With HSE06, we obtain for LaAlSe3 (C2/m, #12) a theoretical bandgap of 1.92 eV.
Calculations on Cr2FeIr8 (C2/m, #12) with r2SCAN yield a theoretical bandgap of 0.00 eV.
Calculations on TlBi4F13 (I-4) with HSE06 yield a theoretical bandgap of 5.54 eV.
Calculations on CsZnScTe2Se (Cmcm) with HSE06 yield a theoretical bandgap of 1.82 eV.